Calculated properties

* Sc2AlIn3N6 (space group P2/m): PET-OMat-S (machine-learned potential) (remark: doubtful: the cell and its end members may not have kept one structure) energy of mixing from ScInN2 and AlInN2 in the P2/m structure 18.29 meV/atom